HF adsorbed on fluorinated α-Al₂O₃(0001) with 5.1 terminal F and 5.1 bridging F per nm², adsorbed without dissociation, 0.73/nm² by r2SCAN+rVV10 (remark: a bond of the surface opens) -> shortest F_ads–Al_surf bond distance 1.88 Å, shortest H···F hydrogen-bond distance in F-H···F, adsorbate as donor 1.38 Å, largest adsorption-induced change in F-H bond length 0.083 Å
SiMe3F adsorbed on bare NiAl(110), coverage 1.08 per nm², intact by r2SCAN+rVV10 -> shortest F_ads–Al_surf bond distance 2.07 Å, largest adsorption-induced change in Si-F bond length 0.058 Å, largest adsorption-induced change in Si-C bond length -0.010 Å